Calculated properties

crystal; symmetry; method; result
Zr5In2C3; No. 166; r²SCAN; "states at the Fermi level per eV per atom of its element (Zr 4d) 0.37; states at the Fermi level per eV per atom of its element (In 5s) 0.033; states at the Fermi level per eV per atom of its element (In 5p) 0.15; states at the Fermi level per eV per atom of its element (C 2p) 0.040"
PoS2; No. 12; r2SCAN+rVV10; "energy above hull 11 meV/atom; cohesive energy 2.86 eV/atom; density 5.61 g/cm³; formation energy with spin-orbit coupling 0.003 eV/atom"
szomolnokite (FeSO4·H2O); No. 15; r2SCAN+U; mean electron effective mass 42.00 m_e
Y2Pd5Au; No. 139; r²SCAN; "states at the Fermi level per eV per atom of its element (Y 4d) 0.24; states at the Fermi level per eV per atom of its element (Pd 4d) 0.041; states at the Fermi level per eV per atom of its element (Au 5d) 0.011"
Cs2MgS2; No. 72; r2SCAN+rVV10; "mean Bader charge (Cs) 0.78 e; mean Bader charge (Mg) 1.66 e; mean Bader charge (S) -1.61 e"
LiMgCrF6; P-31c; r2SCAN+U; "electrons per atom (filled shells, Cr 3d) 3.9; band centre from the valence band top (filled shells, Cr 3d) -2.01 eV; electrons per atom (filled shells, F 2p) 5.7; band centre from the valence band top (filled shells, F 2p) -3.63 eV"
In10SnS14; Pm; r²SCAN; "electron mass (along b) 0.43 m_e; electron mass (at 5° from c) 0.52 m_e; electron mass (at 5° from the normal to the bc plane) 0.84 m_e"
La2Ni3As; No. 69; r²SCAN; "nearest neighbours (Ni–Ni) 2.35 Å; nearest neighbours (Ni–As) 2.38 Å; nearest neighbours (La–Ni) 3.07 Å"
NaPdBr4; P21/c; r2SCAN+rVV10 shifted to the HSE06 gap; "calculated onset above band gap 0.04 eV; onset of direct absorption at 10 per μm 1.64 eV; direct absorption at 589 nm 6.6 per μm; efficiency of an ideal solar cell 0.5 μm thick by direct absorption 30.6 %"
FeGeSbO6; No. 102; r2SCAN+U; "mean Bader basin volume (Fe) 7.5 Å³; mean Bader basin volume (Ge) 6.1 Å³; mean Bader basin volume (Sb) 8.9 Å³; mean Bader basin volume (O) 12.0 Å³"
La2RhGe; No. 11; r²SCAN; density 7.12 g/cm³
Co6AgP4; No. 187; r²SCAN; "field gradient Vzz (Ag) 0.80 ×10²¹ V/m²; field gradient's asymmetry (Ag) 0.01"